Simulation summary

Q: What does r²SCAN give for MnNiRhIn intermetallic (F-43m, No. 216)?
A: The ħω_p is 5.69 eV, the square root of the mean-square Fermi velocity is 8.26 ×10⁵ m/s, the ρλ is 13.5 ×10⁻¹⁶ Ω m² and the transport spin polarization Pt is 84 %.

Task: estimate the r²SCAN result for the hafnium vanadium nitride HfVN (P4/nmm, No. 129).
Answer: ħω_p 4.73 eV, square root of the mean-square Fermi velocity 5.83 ×10⁵ m/s, ρλ 13.4 ×10⁻¹⁶ Ω m², minimum plasma energy ħω_p 4.61 eV, Drude plasma energy (maximum over directions) 4.95 eV and ρλ product along the best axis 12.5 ×10⁻¹⁶ Ω m²